Q: What does r2SCAN+U give for Na2NiFeO4 (space group Pc) (remark: the magnetic order is undecided)?
A: The maximum atomic magnetic moment μ_max is 3.95 μB, the volume magnetization μ0M is 0.85 T and the energy gain of the FM state over the most stable alternative spin configuration is 0.0 meV per magnetic atom.

Q: What does r²SCAN give for Fe3Si2O6(OH)3 (space group P31m) (remark: the magnetic order is undecided)?
A: The maximum atomic magnetic moment μ_max is 3.56 μB, the volume magnetization μ0M is 0.85 T, the abs(P(EF)) is 100 % and the energy gain of the FM state over the most stable alternative spin configuration is 0.0 meV per magnetic atom.

Q: What does r2SCAN+U+rVV10 give for K2AgCrCl6 (space group P-3m1)?
A: The maximum atomic magnetic moment μ_max is 2.75 μB, the volume magnetization μ0M is 0.00 T and the energy gain of the FM state over the most stable alternative spin configuration is -2 meV per magnetic atom.

Task: estimate the r²SCAN result for Na2RuTaO6 (space group Fm-3m).
Answer: maximum atomic magnetic moment μ_max 1.38 μB, volume magnetization μ0M 0.00 T, abs(P(EF)) 0.0 % and energy gain of the FM state over the most stable alternative spin configuration -170.4 meV per magnetic atom

Task: estimate the r²SCAN result for NbMoO4 (space group I41md).
Answer: maximum atomic magnetic moment μ_max 1.44 μB, volume magnetization μ0M 0.00 T and energy gain of the FM state over the most stable alternative spin configuration -38 meV per magnetic atom

Task: estimate the GGA-PBE result for NiSO4·H2O (space group C2/c).
Answer: maximum atomic magnetic moment μ_max 1.60 μB, volume magnetization μ0M 0.00 T and energy gain of the FM state over the most stable alternative spin configuration -10 meV per magnetic atom

Task: estimate the r2SCAN+rVV10 result for LaOsTcO6 (space group P312).
Answer: maximum atomic magnetic moment μ_max 1.61 μB and volume magnetization μ0M 0.00 T

Task: estimate the r²SCAN result for Cu3(OH)2F4 (space group P21/c) (remark: the magnetic order is undecided).
Answer: maximum atomic magnetic moment μ_max 0.72 μB, volume magnetization μ0M 0.10 T and energy gain of the FM state over the most stable alternative spin configuration -10 meV per magnetic atom

Task: estimate the r²SCAN result for NaCoSi2O6 (space group P43212).
Answer: maximum atomic magnetic moment μ_max 2.83 μB, volume magnetization μ0M 0.00 T and energy gain of the FM state over the most stable alternative spin configuration -7 meV per magnetic atom

Q: What does r2SCAN+U give for VO (space group P-6m2)?
A: The maximum atomic magnetic moment μ_max is 1.93 μB, the volume magnetization μ0M is 0.00 T and the energy gain of the FM state over the most stable alternative spin configuration is -563 meV per magnetic atom.

Task: estimate the r²SCAN result for LiCoSbO4 (space group C2/m).
Answer: maximum atomic magnetic moment μ_max 2.47 μB, volume magnetization μ0M 0.00 T and energy gain of the FM state over the most stable alternative spin configuration -6 meV per magnetic atom

Task: estimate the r2SCAN+U result for Mn2OsVO6 (space group P1).
Answer: maximum atomic magnetic moment μ_max 4.03 μB, volume magnetization μ0M 0.95 T and energy gain of the FM state over the most stable alternative spin configuration 15 meV per magnetic atom

Q: What does r²SCAN give for Lu2Fe17 (space group R-3m)?
A: The maximum atomic magnetic moment μ_max is 2.89 μB, the volume magnetization μ0M is 1.96 T, the abs(P(EF)) is 44 % and the energy gain of the FM state over the most stable alternative spin configuration is 150 meV per magnetic atom.
Experimentally, Lu2Fe17 (Th2Ni17 type, P63/mmc) has a saturation magnetisation of 1.6 T (4.2 K).

Q: What does r2SCAN+rVV10 give for Cs2NbVBr6 (space group P-3m1)?
A: The maximum atomic magnetic moment μ_max is 2.41 μB, the volume magnetization μ0M is 0.00 T and the energy gain of the FM state over the most stable alternative spin configuration is -250 meV per magnetic atom.

Q: What does r²SCAN give for Co3AgN (space group Pm-3m)?
A: The maximum atomic magnetic moment μ_max is 1.63 μB, the volume magnetization μ0M is 1.06 T, the abs(P(EF)) is 64 % and the energy gain of the FM state over the most stable alternative spin configuration is 78 meV per magnetic atom.

Q: What does r²SCAN give for ScPa3S4 (space group Pm-3m) (remark: the magnetic order is undecided)?
A: The maximum atomic magnetic moment μ_max is 0.29 μB, the volume magnetization μ0M is 0.11 T, the abs(P(EF)) is 32 % and the energy gain of the FM state over the most stable alternative spin configuration is 3 meV per magnetic atom.

Task: estimate the r2SCAN+rVV10 result for MnNiAs (space group P4/nmm).
Answer: maximum atomic magnetic moment μ_max 3.75 μB, volume magnetization μ0M 0.00 T, abs(P(EF)) 0.0 % and energy gain of the FM state over the most stable alternative spin configuration -55 meV per magnetic atom

Task: estimate the r²SCAN result for K5PdSb2 (space group R-3m) (remark: the magnetic order is undecided).
Answer: maximum atomic magnetic moment μ_max 0.26 μB, volume magnetization μ0M 0.00 T, abs(P(EF)) 0.0 % and energy gain of the FM state over the most stable alternative spin configuration -1 meV per magnetic atom

Task: estimate the r2SCAN+rVV10 result for CrMnAs (space group P4/nmm).
Answer: maximum atomic magnetic moment μ_max 3.95 μB, volume magnetization μ0M 0.00 T, abs(P(EF)) 0.0 % and energy gain of the FM state over the most stable alternative spin configuration -222 meV per magnetic atom
As measured, it has an ordered moment of 3.14 μB (Cu2Sb type, for Mn, M(II) site, mainly Mn).

Task: estimate the r²SCAN result for Mg2Ni3Ga (space group P-3m1).
Answer: maximum atomic magnetic moment μ_max 0.33 μB, volume magnetization μ0M 0.13 T, abs(P(EF)) 36 % and energy gain of the FM state over the most stable alternative spin configuration 3 meV per magnetic atom

Task: estimate the r²SCAN result for Li2YCo3O8 (space group R-3m) (remark: the magnetic order is undecided).
Answer: maximum atomic magnetic moment μ_max 0.52 μB, volume magnetization μ0M 0.16 T, abs(P(EF)) 100 % and energy gain of the FM state over the most stable alternative spin configuration 0.0 meV per magnetic atom

Q: What does r²SCAN give for Mn2NiPt (space group P4/mmm)?
A: The maximum atomic magnetic moment μ_max is 3.85 μB, the volume magnetization μ0M is 0.00 T, the abs(P(EF)) is 0.0 % and the energy gain of the FM state over the most stable alternative spin configuration is -117 meV per magnetic atom.

Q: What does r²SCAN give for YbMnSi (space group P4/nmm)?
A: The maximum atomic magnetic moment μ_max is 3.59 μB, the volume magnetization μ0M is 0.00 T, the abs(P(EF)) is 0.0 % and the energy gain of the FM state over the most stable alternative spin configuration is -231 meV per magnetic atom.

Task: estimate the r²SCAN result for Na3Fe4Sb4 (space group I4mm).
Answer: maximum atomic magnetic moment μ_max 3.02 μB, volume magnetization μ0M 0.00 T, abs(P(EF)) 0.0 % and energy gain of the FM state over the most stable alternative spin configuration -158 meV per magnetic atom